DFT results

a substrate-free SnO2 film (tetragonal rutile, P42/mnm) with (110) orientation and 6 layers of cations (2×1 cell with bare faces: 1 Ti substituted for Sn, 43 Å² cell, dopant layer = outermost cation layer) was studied in r²SCAN+rVV10 (remark: not checked against measurements), where its ECN_av(Ti) equals 4.3, its average bond length d_avg at the Ti site equals 1.916 Å, its average Bader charge on the titanium atoms equals 2.30 e and its average change in bond vectors far from the dopants equals 0.00 Å.